First-principles data

HSE12s predicts that SrCaPI in #160 (on the lattice of SrCaAsI) has a computed band gap of 2.48 eV.

AM05 gives Ta2NbIr in #40 a computed band gap of 0.00 eV.

DFT (PBEsol) gives Zn8Se5Te3 in #156 a computed band gap of 0.43 eV.

AM05 gives Sr2LaAgF8 in #139 (on the lattice of Ca2LaAgF8) a computed band gap of 3.51 eV.

hybrid DFT (HSE06) gives Pd2InSn in #123 a computed band gap of 0.00 eV.

mBEEF gives W2MoGeC4 in #156 (+1% biaxial strain in the (11-20) plane) a computed band gap of 0.00 eV.

hybrid DFT (HSE06) predicts that LiSrSb in #129 has a computed band gap of 1.28 eV.

r²SCAN+SOC predicts that HfZrTaNbGe2 in #15 has a computed band gap of 0.00 eV.